## ZrSiO4 in I41/amd, N on O's site next to Y on Zr's site, charge 0, spin 1, about Cs symmetry
PBEsol on HSE06 geometries results
combined contribution of all nitrogen atoms to the net spin magnetisation: 1.52 electrons
combined contribution of all oxygen atoms to the net spin magnetisation: 0.48 electrons
combined contribution of all silicon atoms to the net spin magnetisation: 0.00 electrons
combined contribution of all yttrium atoms to the net spin magnetisation: 0.01 electrons
combined contribution of all zirconium atoms to the net spin magnetisation: -0.01 electrons

## rutile SnO₂ in P4₂/mnm, tetragonal, N–Zn defect pair (N_O–Zn_Sn), +2 charge state, S = 1/2, symmetry close to C1
PBEsol on HSE06 geometries results
combined contribution of all nitrogen atoms to the net spin magnetisation: 0.54 electrons
combined contribution of all oxygen atoms to the net spin magnetisation: 0.38 electrons
combined contribution of all tin atoms to the net spin magnetisation: 0.04 electrons
combined contribution of all zinc atoms to the net spin magnetisation: 0.04 electrons

## Si₂N₂O in Cmc2₁, orthorhombic, vanadium substituting for Si, spin-1 center in the -1 charge state, symmetry close to C1
r2SCAN on HSE06 geometries results
combined contribution of all nitrogen atoms to the net spin magnetisation: 0.10 electrons
combined contribution of all oxygen atoms to the net spin magnetisation: 0.03 electrons
combined contribution of all silicon atoms to the net spin magnetisation: 0.06 electrons
combined contribution of all vanadium atoms to the net spin magnetisation: 1.80 electrons